Simulation summary

formula & space group & case & theory & mean atomic volume [Å³ per atom] \\
\hline
orthorhombic Ti$_6$Nb$_2$VZn$_3$ & Cmmm, orthorhombic & under biaxial strain of -1.2% in the (001) plane & SOGGA11 & 16.9 \\